## HfSiO4 in I41/amd, Sb on Hf's site, net spin 1 μB at charge 0 and 0 μB at charge -1
DD-r2SCAN results
remark: one charge is never the lowest (negative U); such barriers missed their lab check, and real ones can be far lower
classical e⁻ capture barrier (CCD curve crossing, q$_{initial}$ = 0): 1.99 eV
activation barrier for capture of an electron at charge 0, Marcus model: 2.26 eV
classical hole-capture energy barrier from the crossing of the configuration-coordinate curves, initial charge -1: 2.01 eV
Marcus activation energy for hole capture by the defect in charge state -1: 1.41 eV

## adsorbed ruthenium cluster of 6 atoms on clean GaN(10$\bar{1}$0), lowest-lying isomer found, unreacted with the support
DFT (PBEsol) results
remark: the same calculation in r2SCAN+rVV10 missed its lab check; the intact adatom is only metastable; a larger cell may hold a lower, longer shape; the program warned about an electronic state; the flat form isn't level
energy required to detach a single atom from the cluster onto the bare surface as an isolated adatom: 2.72 eV

## added Y atom in a-Ti$_{35}$Al$_{15}$N$_{50}$, inserted into the largest voids, then relaxed, average over sites
PBEsol on r2SCAN geometries results
remark: not checked against measurements; a learned potential made the glass; the glass settled further at some sites
E$_{sol}$ (ref. bulk Y): -1.68 eV

## Mo(110) with no preadsorbed species, band of the symmetric Mo-Si stretch of SiH bonded to three Mo (one mode per cell) at the reacting site after the step SiH4 → SiH3* + H*, simulation cell of 1.1 nm²
DFT (PBEsol) results
remark: not checked against measurements; the product may have lower forms
infrared intensity per cell for polarization perpendicular to the surface: 2.7 km/mol